Simulation summary

r²SCAN predicts that Sc3CuGa5 [P-62m] has a modulus of rigidity (G) of 54.3 GPa, a Young's modulus of 137 GPa, a Poisson's ratio of 0.26, a crystallographic density D$_x$ of 5.94 g cm⁻³, a K of 95.9 GPa and an A^U of 0.88.
r²SCAN gives Ca$_2$CoNi$_3$Ge$_4$ [#115] a modulus of rigidity (G) of 48.9 GPa, a Young's modulus of 127 GPa, a Poisson's ratio of 0.30, a crystallographic density D$_x$ of 6.25 g cm⁻³, a K of 103 GPa and an A^U of 0.35.
r²SCAN gives Rh$_3$Zn$_3$Sb [#166] a modulus of rigidity (G) of 52.2 GPa, a Young's modulus of 141 GPa, a Poisson's ratio of 0.35, a crystallographic density D$_x$ of 9.46 g cm⁻³, a K of 158 GPa and an A^U of 2.4.
r²SCAN predicts that K$_2$LuIrO$_6$ [#225] has a modulus of rigidity (G) of 80.9 GPa, a Young's modulus of 203 GPa, a Poisson's ratio of 0.25, a crystallographic density D$_x$ of 6.66 g cm⁻³, a K of 137 GPa and an A^U of 0.59.